a-(SiO2)0.506(Al2O3)0.205(MgO)0.289 was studied in r²SCAN+rVV10 (remark: a learned potential made the glass), where its harmonic c_V at 500 K equals 1.01 J/g·K and its harmonic c_V at 600 K equals 1.07 J/g·K.

Within r²SCAN+rVV10, a-(La2O3)0.88(Al2O3)0.12 (remark: a learned potential made the glass) is found to have a harmonic c_V at 500 K of 0.389 J/g·K and a harmonic c_V at 600 K of 0.397 J/g·K.